Calculated properties

Compound  Space group  Case  Theory  Result  experimental value
RbNaZnTe2  C2/c  -  r2SCAN+rVV10  net magnetization 0.00 μ_B/atom  -
YCoBN  P4/nmm  -  r2SCAN meta-GGA  mean atomic volume 11.2 Å³/atom  -
K$_2$PdP$_2$  Cmcm  -  r2SCAN meta-GGA  formation energy -0.64 eV per atom  -
MgMoO$_4$·H$_2$O  P$\bar{1}$  -  r2SCAN meta-GGA  mass per unit volume 3.17 g/cc; energy above the convex hull of competing phases -11 meV/atom; atomisation energy per atom 4.93 eV per atom  -
TlHS  Cmc2$_1$  -  a calculation of effective masses (r2SCAN on HSE06+D3's structure, without spin-orbit coupling)  mean hole effective mass m$_h$* 0.43 mₑ; electron DOS mass 0.58 mₑ; minimum directional electron effective mass 0.31 mₑ; electron effective mass in the heaviest direction 0.42 mₑ; splitting between the lowest and next conduction bands at the conduction band minimum 0.31 eV; density of states effective mass of holes m$_{dh}$ 0.78 mₑ  -
Ag$_3$AuBr$_4$  P$\bar{4}$2m  -  vdW-DF-cx  net magnetization 0.00 μ_B/atom  -
C15 ZrZn$_2$  Fd$\bar{3}$m  -  r2SCAN meta-GGA  site magnetic moment (max.) 0.70 μB; μ_0M_s 0.26 T; abs(P(E$_F$)) 12 %; min(E$_{non}$-FM) − E$_{FM}$ 51 meV per magnetic atom  saturation magnetisation 0.04 T
ThPtP  P-6m2  element: Pt  r2SCAN, with a core hole  site-averaged platinum 4f7/2 XPS binding energy calculated with a core hole 72.61 eV; range of Pt 4f7/2 core-level binding energies across sites 0.00 eV  -